Simulation summary

Compound & Symmetry & Theory & Unit-cell edge length a [Å] & Lattice constant b [Å] & c-axis length [Å] & Density [g/cm3] & Mean NN distance [Å] & Smallest interatomic separation [Å] \\
\hline
Ca₃Ir₂Zn₃ & Cmcm & r²SCAN & 4.318 & 10.34 & 15.24 & 6.842 & 2.674 & 2.457 \\